Computed values

At the DFT-PBEsol level, Pb5S3Te2 (R-3m) (-0.8% equibiaxial strain in (0001)) (remark: doubtful: the gap is so narrow that the bands may be inverted) shows an orientationally averaged effective hole mass (harmonic average) of 0.103 m_0.
At the rVV10 level, Cd3Sn2MgO6 (P4mm) shows an atomic volume of 16.8 Å³ per atom.
At the LDA (VWN) level, TiNiSi2 (P4/mmm) (-1% equibiaxial strain in (001)) shows a mean density of states in a window of roughly ±0.2 eV centred on E_F of 0.486 states/eV per atom and an average Fermi velocity of 4.224 10⁵ m/s.
At the PBE+D3(BJ) level, SbNbSe2Te2 (P-6m2) shows a mean density of states in a window of roughly ±0.2 eV centred on E_F of 0.683 states/eV per atom.